At the HSE06 level, the (100) surface of CaPd2Sb (Pnma) (11.3 Å film) shows an electron work function of 4.29 eV. At the MS-PBEl level, the Y2SiS (110) surface (I41/amd, #141) (9.9 Å thick film) shows an electronic DOS in a window of about ±0.2 eV centered on the Fermi energy of 0.425 states/eV per atom. According to MS0, the point defect N(P) in In5P2As3 (C2, #5) (1-in-6 replacement) has a computed E_LUMO − E_HOMO of 0.093 eV. At the HSE06 level, the Co2PtNi3 (010) surface (Amm2, #38) (6.4 Å thick film) (remark: doubtful: it includes the strain energy of another functional's geometry) shows a surface energy of 1.70 J m-2. According to r2SCAN, the neutral point defect Cd(Zn) in Rb2CdZn2S4 (C2/m, #12) (36-atom supercell) has an avg. 1NN radial relaxation around the defect (+ outward, − inward) of 0.161 Å and a maximum host-atom displacement Δr_max of 0.221 Å. At the N12-SX level, the K4AgCl5 (100) surface (I4, #79) (9.5 Å thick film) shows a conduction band minimum below the vacuum level of 1.55 eV. At the HSE06 level, the (100) surface of Hf4ZrC2N3 (C2/m) (14.0 Å film) (remark: doubtful: it includes the strain energy of another functional's geometry) shows a surface energy of 2.92 J m-2. At the r2SCAN level, Pd substituting for Cu in YScAgCu (P4mm) (1 in 8) shows an electronic DOS in a window of about ±0.4 eV centered on the Fermi energy of 0.716 states/eV per atom. According to HSE06, the Sc5Fe (100) surface (C2/m, #12) (10.2 Å thick film) has an electron work function of 3.10 eV. According to r²SCAN+rVV10, Mo2SSe2Te (Cm, #8) has a harmonic mean of the directional hole effective masses of 1.219 m_e. At the MACE-MPA-0 (machine-learned potential) level, the neutral point defect Va(Cl) in TlMnVCl6 (P312, #149) (27-atom cell, chemical potentials of the pure elements) shows a defect formation enthalpy ΔH_f of 2.14 eV. At the HSE06 level, Cr2Al (P-3m1, #164) shows a computed bandgap energy of 0.00 eV. At the HSE06 level, the MgCdSSe (010) surface (Pmc21, #26) (14.4 Å thick film) shows a surface energy of 0.35 J m-2. According to PBEsol, the point defect Te(Se) in a sheet of Th2S2SeH2 (1-in-4 replacement) has a conduction band minimum below the vacuum level of 4.47 eV. According to PET-OMat-S (machine-learned potential), the neutral point defect v(Ge) in Mn3Ge (I4/mmm, #139) (in the manganese-rich limit, using a cell of 32 atoms) has a defect formation enthalpy ΔH_f of 2.25 eV. According to HSE06, Zr3InN (Cmcm, #63) has an electronic DOS in a window of about ±0.4 eV centered on the Fermi energy of 0.418 states/eV per atom. At the PBEsol level, IrNi5 (Cm) shows a volume of 11.2 A^3/atom. At the LDA level, Sc2CoSnO6 (R3) (remark: doubtful) shows a computed widest band gap in the vicinity of the Fermi level of 0.827 eV. At the PBEsol level, the TaRh3 (0001) surface (P63/mmc, #194) (6.6 Å thick film) shows a surface energy of 2.78 J m-2. At the PBEsol level, Li substituting for Zn in MgAgZn (P-6m2) (1 in 12) shows a ΔE_sub of -0.12 eV. At the r²SCAN+D3(BJ) level, a 2D form of GeSeTe (Pmm2, #25) (thickness of 5 layers) shows a mean nearest-neighbor separation of 2.470 Å, a thickness excluding van der Waals radii of 26.76 Å and an average interlayer spacing of 5.885 Å. At the r²SCAN+SOC level, ZrTiGe (I4/mmm) shows an electronic DOS in a window of about ±0.4 eV centered on the Fermi energy of 0.930 states/eV per atom. According to r²SCAN+D4, the MgHg3SeTe3 (11-20) surface (R3m, #160) (9.1 Å thick film) (remark: doubtful: it includes the strain energy of another functional's geometry) has a surface energy of 0.26 J m-2. At the DD-r²SCANH level, the point defect Te(S) in AlSCl (C2/m, #12) (1-in-12 replacement) shows a computed widest band gap in the vicinity of the Fermi level of 5.652 eV and a computed E_LUMO − E_HOMO of 5.652 eV.